Simulation summary

When Rh2NbCa(110) surface (P4/mmm) (4.4 Å thick film) is calculated with DFT-HSE06, the computed bandgap energy is 0.0 eV.

When Bi2Mg4N(100) surface (I4/mmm) (10.9 Å thick film) is calculated with DFT-PBEsol, the work function Φ is 4.1 eV.

When As substituting for S (site 4 of 7) in In8SeS7 (Pm) (1 in 14) is calculated with DFT-PBEsol (remark: doubtful: it relaxed to a cell whose proportions differ from the given one's by over 8%), the computed HOMO-LUMO gap is 0.000 eV.

We ran DFT (LDA) on AlB4N3P2 (Imm2) and found that its computed widest band gap in the vicinity of the Fermi level is 0.920 eV and its computed HOMO-LUMO gap is 0.920 eV.

We ran PBE0 on a Sn_Sb center (site 2 of 5) in Ga4In2PSb5 (P3m1) (dopant: Sn, 5%) (remark: doubtful) and found that its total spin magnetic moment of the cell is 0.500 μ_B and its largest single-site spin moment (m_max) is 0.054 μ_B.

We ran DFT-PBEsol on SnZn2Ag2(100) surface (P4/mbm) (11.7 Å thick film) and found that its computed bandgap energy is 0.0 eV.

We ran DFT-HSE06 on a 2D form of InGeS3 and found that its computed widest band gap in the vicinity of the Fermi level is 1.650 eV and its computed HOMO-LUMO gap is 1.650 eV.

When a P_N center in Cd2RuC6N6 (P-31m) (1 in every 18 substituted) is calculated with r²SCAN+D3(BJ)-ATM (remark: doubtful: the cell isn't fully relaxed), the energy of substitution is 2.7 eV.

When an In_Sn center (site 2 of 3) in Sn3Cu2Au (P-3m1) (1 in every 18 substituted) is calculated with SG4 (remark: doubtful: it includes the strain energy of another functional's geometry), the energy of substitution is 0.1 eV.

We ran DFT-PBEsol on the (110) surface of Fe3Ge (Fm-3m) (4.0 Å film) and found that its density of states N(E) averaged over approximately EF ± 0.2 eV is 1.006 states/eV per atom, its degree of spin polarisation around EF is -49.36 % and its largest single-site spin moment (m_max) is 2.693 μ_B.

We ran N12 on a Ti_Nb center in Zn2Pd3Nb (P4/mmm) (1 in every 4 substituted) (remark: doubtful: it includes the strain energy of another functional's geometry) and found that its energy of substitution is -0.3 eV.

When an Al_B center (site 3 of 3) in Ti2B3 (C2/c) (1 in every 30 substituted) is calculated with DFT-PBEsol, the density of states N(E) averaged over approximately EF ± 0.4 eV is 0.338 states/eV per atom.

We ran optB88-vdW on a Hf_Zr^{0} center in ZrHfCTe (P-3m1) (supercell size: 32 atoms) and found that its density of states N(E) averaged over approximately EF ± 0.4 eV is 0.263 states/eV per atom.

When GaRhSb(110) surface (F-43m) (8.6 Å thick film) is calculated with DFT-PBEsol, the γ_surf is 1.0 J/m^2.

We ran rVV10 on a sheet of HfSnS4 (C2/c) (1 layer) and found that its IP is 6.9 eV.

We ran DFT-r2SCAN on a Se_Te center (site 1 of 3) in Sc4SiTe3 (P2/c) (1 in every 12 substituted) and found that its unit-cell parameter a is 7.120 angstrom, its unit-cell edge length b is 8.167 angstrom, its cell parameter along the c axis is 7.012 angstrom, its avg. dopant–NN distance (6 neighbors) is 2.825 angstrom and its change in cell volume per atom is -1.453 %.

When Co2Ge3 (C2/c) is calculated with DFT-PBEsol, the Debye temperature from elastic constants is 392.5 K.

We ran vdW-DF on the (110) surface of half-Heusler ZrNiGe (F-43m) (10.3 Å film) and found that its work function Φ is 3.6 eV.

We ran DFT-r2SCAN on Bi substituting for As in BaHfAs2O8 (P-3) (1 in 6) (remark: doubtful) and found that its energy of substitution is 3.8 eV.

When Ni9Ti2Zr(0001) surface (R-3m) (12.5 Å thick film) is calculated with r²SCAN+SOC, the density of states N(E) averaged over approximately EF ± 0.2 eV is 0.612 states/eV per atom.

We ran MACE-MPA-0+D3(BJ) (machine-learned potential) on a Cd_Ga center in AlGa2In3Sb6 (P-4m2) (1 in every 4 substituted) and found that its energy of substitution is 0.4 eV.

We ran DFT-HSE06 on a Sb_Se center (next to 4 Hg) in Hg3BeSe2Te2 (Pmm2) (1 in every 8 substituted) (remark: doubtful: it includes the strain energy of another functional's geometry) and found that its energy of substitution is 1.4 eV.

We ran HSE03 on an O_N center in AuBa8N2 (P-1) (1 in every 6 substituted) and found that its density of states N(E) averaged over approximately EF ± 0.4 eV is 0.804 states/eV per atom.

When a Ni_i^{0} center in Cr2NiS4 (Fd-3m) (supercell size: 28 atoms) is calculated with DFT-r2SCAN (remark: doubtful), the density of states N(E) averaged over approximately EF ± 0.4 eV is 0.422 states/eV per atom, the degree of spin polarisation around EF is 49.15 %, the total spin magnetic moment of the cell is 16.75 μ_B and the largest single-site spin moment (m_max) is 2.899 μ_B.